First-principles data

[PBEsol] Sb2V2P3Cl3 [Pmm2], at 0.5 GPa: lattice constant a = 3.375 Å, lattice constant b = 9.004 Å, lattice constant c = 6.996 Å, density = 4.254 g/cm³, mean distance to the nearest neighbour = 2.373 Å, shortest distance from Sb to its first shell of neighbours = 2.638 Å
[optB86b-vdW+U] TaSbO5 [Cmcm, No. 63]: hole mass (harmonic mean over directions) = 2.391 m_e
[GW (G₀W₀@PBE)] MgTiO3 (magnesium titanium trioxide) [P4mm, No. 99], at p = 5 GPa: calculated smallest direct gap = 5.014 eV [experimental value: MgTiO3 (R-3) at ambient pressure: band gap = 3.7 eV (298 K)]
[GW (G₀W₀@LDA)] Al3P2As [P3m1, No. 156], strained +4.5% in shear between [1-100] and [11-20]: calculated band gap = 1.5 eV
[PBEsol] hexagonal lanthanum sesquioxide: lowest optical phonon at the zone centre (negative if imaginary) = 103.9 cm⁻¹, mean electronic relative permittivity = 4.872, long-wavelength refractive index (mean over directions) = 2.207, birefringence (extraordinary less ordinary index) = -0.016 [experimental value: electronic permittivity = 4 (from refractive index squared), refractive index = 2.03 (at 589 nm, only one index listed)]
[PET-OMAD-S+D3(BJ) (machine-learned potential)] PbGeP2 [P3m1, No. 156]: energy of formation = 0.2 eV per atom
[PBEsol] 2H-carborundum [P6_3mc, No. 186], starting prototype: wurtzite: energy relative to the R3m structure = 2.81 meV/atom
[PBEsol] NbTiGe2Si2 [C2, No. 5], uniaxially strained by -0.5% along [100]: volume = 15 Å³ per atom
[PBEsol] AlLiNa2H6 [Fm-3m, No. 225]: hole mass (harmonic mean over directions) = 0.597 m_e
[PBE+D3(BJ)] ZnNTe3 [C2/m] (remark: doubtful): mean distance to the nearest neighbour = 2.244 Å
[HSE06@PBE] GeBi2Sb2Te7 [P3m1, No. 156], +3% equibiaxial strain in (0001), other strain components zero (remark: doubtful: the step to a band edge, which was taken from another method's bands, may not hold here): calculated band gap = 0.5 eV
[PBE+D3(BJ)] Ta2InBiSe8 [P2, No. 3], at p = 2 GPa: longest distance from Bi to its first shell of neighbours = 2.899 Å, change in volume = -4.776 %
[PBEsol] LaBaLiTeO6 [F-43m, No. 216] (remark: doubtful): hole mass (harmonic mean over directions) = 1.222 m_e
[r2SCAN] AgNO3 (lunar caustic) [R-3c, No. 167]: hole mass (harmonic mean over directions) = 2.350 m_e
[r2SCAN] TaNbC2 [P-6], at 7.5 GPa: density of states within about 0.4 eV of the Fermi level = 0.452 states/eV per atom
[rev-vdW-DF2] AlB4N4As [Cm, No. 8]: volume = 12 Å³ per atom